Simulation summary

formula  space group  theory  remark  result
Sc₂MgTe₄  R3̄m  BEEF-vdW  -  hole eff. mass (directional harmonic avg.) 0.385 m₀; isotropic shear modulus μ (Hill approximation) 12.90 GPa; Young's modulus E in the Hill approximation 31.11 GPa; elastic constant C11 65.72 GPa; elastic constant C12 14.24 GPa
Al₃As₂Sb  P3m1  DFT-LDA  -  hole eff. mass (directional harmonic avg.) 0.217 m₀; isotropic shear modulus μ (Hill approximation) 38.34 GPa; Young's modulus E in the Hill approximation 96.50 GPa; elastic constant C11 124.0 GPa; elastic constant C12 40.50 GPa
AlGaPSb  P222₁  DFT-LDA  -  hole eff. mass (directional harmonic avg.) 0.157 m₀; ω_max(Γ) of the simulation cell 390.9 cm⁻¹
SnAlAgTe₂S₂  C2  DFT-LDA  doubtful  hole eff. mass (directional harmonic avg.) 0.725 m₀
IrCsSe₂  P6₃/mmc  GGA-PBEsol  -  hole eff. mass (directional harmonic avg.) 0.685 m₀; isotropic shear modulus μ (Hill approximation) 34.99 GPa; Young's modulus E in the Hill approximation 88.61 GPa; elastic constant C11 134.3 GPa; elastic constant C12 51.39 GPa
SnMgPAs  I2₁2₁2₁  r²SCAN  -  hole eff. mass (directional harmonic avg.) 0.268 m₀; isotropic shear modulus μ (Hill approximation) 27.44 GPa; Young's modulus E in the Hill approximation 71.15 GPa; ν_H 0.296; aggregate compressional wave velocity V_P 4.906 km/s
Na2Ga2OSe3  C2  mTASK  -  hole eff. mass (directional harmonic avg.) 1.374 m₀
ordered Cs₀.₅K₀.₅S  Imm2  GAM  -  hole eff. mass (directional harmonic avg.) 2.486 m₀
AlZn₂AuTe₄  I4̄2m  r²SCAN  -  hole eff. mass (directional harmonic avg.) 0.250 m₀
CsKSeF6  P312  PBEsol+D3(BJ)  doubtful  hole eff. mass (directional harmonic avg.) 3.651 m₀
Al₄GaN₂P₃  I4̄m2  r²SCAN  doubtful: the gap is so narrow that the bands may be inverted  hole eff. mass (directional harmonic avg.) 0.316 m₀
Ca₃BrCl₅  Amm2  DFT-LDA  doubtful  hole eff. mass (directional harmonic avg.) 3.121 m₀
I₄Br₃F  Imm2  rVV10  doubtful  hole eff. mass (directional harmonic avg.) 1.578 m₀
AuCaSrSb  F4̄3m  DFT-LDA  -  hole eff. mass (directional harmonic avg.) 0.086 m₀; isotropic shear modulus μ (Hill approximation) 25.97 GPa; Young's modulus E in the Hill approximation 66.84 GPa; elastic constant C11 99.57 GPa; elastic constant C12 28.69 GPa
Be2HgZnS4  R3m  GGA-PBEsol  -  hole eff. mass (directional harmonic avg.) 0.603 m₀; isotropic shear modulus μ (Hill approximation) 36.00 GPa; Young's modulus E in the Hill approximation 93.58 GPa; elastic constant C11 118.6 GPa; elastic constant C12 47.88 GPa
Bi₃O₄Br  P4/mmm  GGA-PBEsol  doubtful  hole eff. mass (directional harmonic avg.) 2.943 m₀
Sn₂Pb₂S₃Te  Amm2  rVV10  doubtful: the gap is so narrow that the bands may be inverted  hole eff. mass (directional harmonic avg.) 0.127 m₀
HfCd₂O₄  C2/m  GGA-PBEsol  -  hole eff. mass (directional harmonic avg.) 1.549 m₀; isotropic shear modulus μ (Hill approximation) 34.79 GPa; Young's modulus E in the Hill approximation 91.41 GPa
AgCaSeI  R3̄m  rVV10  -  hole eff. mass (directional harmonic avg.) 0.825 m₀; isotropic shear modulus μ (Hill approximation) 12.35 GPa; Young's modulus E in the Hill approximation 32.35 GPa; elastic constant C11 53.84 GPa; elastic constant C12 23.59 GPa
Be₂SrPAs  I4mm  r²SCAN  -  hole eff. mass (directional harmonic avg.) 0.234 m₀
Pb₂Mg₂SSe₃  P3m1  GGA-PBEsol  -  hole eff. mass (directional harmonic avg.) 0.563 m₀
Mg₃Zn₃Se₅Te  P3m1  r2SCAN+SOC  -  hole eff. mass (directional harmonic avg.) 0.450 m₀
AlInSc₂N₄  R3m  vdW-DF3-opt2  -  hole eff. mass (directional harmonic avg.) 0.616 m₀
TlMgAs  P4/nmm  r²SCAN  doubtful: the gap is so narrow that the bands may be inverted  hole eff. mass (directional harmonic avg.) 0.489 m₀
Pb₂MgS₂Se  Immm  GGA-PBEsol  -  hole eff. mass (directional harmonic avg.) 0.227 m₀; isotropic shear modulus μ (Hill approximation) 25.42 GPa; Young's modulus E in the Hill approximation 66.94 GPa; ν_H 0.317; aggregate compressional wave velocity V_P 3.747 km/s
TiLuNO₂  I2₁2₁2₁  HLE17  -  hole eff. mass (directional harmonic avg.) 0.896 m₀
AuLaBaS₃  Cmcm  GGA-PBEsol  -  hole eff. mass (directional harmonic avg.) 0.540 m₀; isotropic shear modulus μ (Hill approximation) 19.44 GPa; Young's modulus E in the Hill approximation 51.95 GPa; ν_H 0.336; aggregate compressional wave velocity V_P 3.526 km/s
ordered Mg₀.₂Cd₀.₈Se  I4̄  GGA-PBEsol  -  hole eff. mass (directional harmonic avg.) 0.223 m₀; isotropic shear modulus μ (Hill approximation) 15.24 GPa; Young's modulus E in the Hill approximation 41.57 GPa; elastic constant C11 67.33 GPa; elastic constant C12 40.27 GPa
ordered Ga₂Se₂.₅S₀.₅  Cm  r2SCAN+D3(BJ)  doubtful  hole eff. mass (directional harmonic avg.) 0.717 m₀
Hg₂Li₂TeSe  C2/m  r²SCAN  -  hole eff. mass (directional harmonic avg.) 0.306 m₀
Zn₃Cd₂S₂Te₃  R3m  r²SCAN  -  hole eff. mass (directional harmonic avg.) 0.295 m₀
IrSiS  P2₁/c  r²SCAN  doubtful  hole eff. mass (directional harmonic avg.) 0.359 m₀